{"compound": "K₃MoO₉Ta₂", "space_group": "#12", "method": "DFT-HSE06", "calculated band-gap energy [eV]": 0.94}
{"compound": "As₄Cu₂HfPd₂Zr₂", "space_group": "#6", "method": "DFT-r2SCAN", "electric field gradient (EFG) Vzz at hafnium nuclei [×10²¹ V/m²]": 10.9, "(Vxx − Vyy)/Vzz at the Hf site": 0.11, "magnitude of the Hf quadrupole coupling constant [MHz]": 884, "frequency of the uppermost Hf NQR line [MHz]": 189}
{"compound": "Fe₃O₂₄P₆SbSr₂", "space_group": "#146", "method": "r2SCAN+U", "n(P 3p) per atom summed over filled states": 1.0, "occupied P 3p band centre relative to the VBM [eV]": -5.14, "n(O 2p) per atom summed over filled states": 5.1, "occupied O 2p band centre relative to the VBM [eV]": -2.95}
{"compound": "Sb₂Se", "space_group": "#35", "method": "r2SCAN+rVV10", "Fermi-level density of states [per eV per atom]": 0.35}
{"compound": "C₈H₇IO", "space_group": "#9", "method": "r2SCAN+SOC", "spin splitting ΔEVB [meV]": 6, "α (VB spin splitting) [eV Å]": 0.11, "conduction-band spin splitting [meV]": 6}
{"compound": "Ti9W4Co", "space_group": "P63/mmc", "method": "DFT-r2SCAN", "(ρλ)_max (worst transport axis) [×10⁻¹⁶ Ω m²]": 33.4}
{"compound": "AgC₂N₂H₄S", "space_group": "#2", "method": "r2SCAN+rVV10", "second-order elastic constant C11 [GPa]": 50.2, "second-order elastic constant C12 [GPa]": 16.0, "second-order elastic constant C13 [GPa]": 29.7, "second-order elastic constant C22 [GPa]": 28.8, "second-order elastic constant C23 [GPa]": 14.6, "second-order elastic constant C33 [GPa]": 37.0}
{"compound": "InSe₂Y₃", "space_group": "#71", "method": "r2SCAN+rVV10", "colour parameter L*": 70, "CIELAB a* (+ red, − green)": 0.00, "b*": 5, "C* value in CIELAB color space": 5}
{"compound": "LuMnO3", "space_group": "P63cm", "method": "r2SCAN+U", "energy above the convex hull [meV per atom]": 0.0, "crystal density [g/cm3]": 7.72}
{"compound": "Ba2Sn2Bi2As", "space_group": "C2/m", "method": "r2SCAN+rVV10", "remark": "elastically unstable", "crystal density [g/cm3]": 6.94}
{"compound": "Br₈Hg₂PdRb₂", "space_group": "#12", "method": "DFT-HSE06", "calculated minimum direct band gap [eV]": 2.78, "calculated band-gap energy (incl. SOC) [eV]": 2.71, "calculated min. direct gap (incl. SOC) [eV]": 2.73}
{"compound": "Pd₃PtSr₂Zn₄", "space_group": "#115", "method": "DFT-r2SCAN", "spectral width of the indefinite-permittivity range [eV]": 0.00, "interband ε2 averaged over 800–2500 nm": 48}
{"compound": "AuIn₂Mg₆", "space_group": "#189", "method": "DFT-r2SCAN", "shortest Mg–Au bond length [Å]": 2.73, "shortest Mg–In bond length [Å]": 3.01}
{"compound": "C₁₉H₁₈O₃", "space_group": "#2", "method": "r2SCAN+rVV10", "average C Bader charge [e]": 0.14, "average H Bader charge [e]": 0.05, "average O Bader charge [e]": -1.19}
{"compound": "HgLi₆Sn", "space_group": "#166", "method": "DFT-r2SCAN", "Drude plasma frequency [eV]": 4.87, "rms electron group velocity at EF [×10⁵ m/s]": 7.06, "ρ0λ product [×10⁻¹⁶ Ω m²]": 15.9, "minimum plasma frequency [eV]": 4.16, "maximum plasma frequency [eV]": 5.19, "resistivity–mean free path product along the best axis [×10⁻¹⁶ Ω m²]": 14.6}
{"compound": "Ba₃Sb₄Zn₂", "space_group": "#12", "method": "r2SCAN+rVV10", "formation energy [eV per atom]": -0.84}